Calculated properties

r²SCAN run on (O2)_i in a-InGaZnO4 (3 K/ps quench), void-adjacent site where it sits as triplet O2 in charge state 0, neither O bonded to a metal (remark: a learned potential made the glass; not checked against measurements, and a related check on crystals missed; one site in one model) finished: transition level below conduction band (0/-2) = 0.33 eV, transition level below conduction band (0/-1) = 0.50 eV, transition level below conduction band (-1/-2) = 0.16 eV
RPBE run on manganese at the coincidence-lattice interface between the (001) faces of Mo and TiN, 1 solute per 0.79 nm², 8:9 surface unit cell match, twist angle 45°, TiN strain -0.7% and -0.7% (remark: the same calculation in r2SCAN missed its lab check; an idealized interface, with no sites tried inside the TiN) finished: Rice-Wang change in the work of separation per solute atom (negative if embrittling) (solute on the Mo fracture surface) = 0.36 eV
LAK on r2SCAN geometries run on amorphous In-Ga-Zn oxide (In:Ga:Zn = 1:1:4), In atom (neighbours O at 2.08, 2.14, 2.14, 2.15 and 2.21 Å; nearest metal Zn at 3.12 Å; 4.02 Å from the defect) at an O vacancy (charge +1; the missing O was bonded to 1 Ga and 3 Zn; nearest metals Ga at 1.7 Å, Zn at 1.7 Å, Zn at 2.2 Å, Zn at 2.6 Å and Zn at 2.9 Å) (remark: a learned potential made the glass; this form is never the stable one in HSE06) finished: net s spin on the atom (in its PAW sphere) = -0.001 electrons, net p spin on the atom (in its PAW sphere) = -0.001 electrons, net d spin on the atom (in its PAW sphere) = 0.001 electrons
r²SCAN run on titanium disilicide (TiSi2) [Fddd], F hopping between interstitial positions, at the top of the highest barrier on the 3D diffusion pathway, 1 Si and 1 Ti neighboring F finished: Bader charge of F = -0.96 e, Bader volume of F = 9.0 Å³
HSE06 ΔSCF run on amorphous InGaZnO4 with an amorphous SiO2 overlayer, O atom (bonded to 2 Ga at 1.84 to 1.85 Å and 1 In at 2.37 Å; 1.9 Å from the defect's centre; 3.8 Å into the amorphous InGaZnO4 from the interface) at a Ga vacancy with added H (charge 0; 2.8 Å into the amorphous InGaZnO4 from the interface) in a stack (remark: atoms' shifts narrowly missed their lab check; one small model of the interface; includes a wider rearrangement of the stack) finished: core-level O 1s binding-energy shift (relative to the same atom without the defect) = -0.91 eV
HSE06 ΔSCF run on film of SiO2 on (001) Si0.75Ge0.25 fully strained to Si, Si atom (bonded to 3 O at 1.64 to 1.65 Å and 1 Si at 2.62 Å; 1.3 Å from the defect's centre; 3.1 Å into the amorphous SiO2 from the interface) at an O vacancy (charge 0; 3.0 Å into the amorphous SiO2 from the interface) in a stack (remark: atoms' shifts narrowly missed their lab check; one small model of the interface; the alloy is an ordered stand-in; the frozen core made Si's shifts 12% too large in test molecules; includes this model's interface dipole) finished: core-level Si 2p binding-energy shift (relative to the mean line inside the Si0.75Ge0.25 without the defect) = 3.66 eV
HSE run on Al on Hf's site in a stack of monoclinic HfO2(010) between W(110) electrodes, 3.0 Å from the electrode's outer plane at interface 1, at a site bonded to 5 O, 9.4×10¹³ per cm² (remark: one site in one model) finished: number of Bader electrons that the electrode gains from the defect = -0.51, Bader charge of the Al atom = 2.57 e
scalar-relativistic CCSD(T) run on an isolated pair of neutral Ni and Cs atoms, lowest electronic state found, head-on collision, by centre-of-mass energy (remark: not checked against measurements) finished: distance of closest approach (at 3 eV) = 1.772 Å, distance of closest approach (at 10 eV) = 1.572 Å, distance of closest approach (at 30 eV) = 1.349 Å, distance of closest approach (at 100 eV) = 1.092 Å, distance of closest approach (at 300 eV) = 0.871 Å, distance of closest approach (at 1000 eV) = 0.636 Å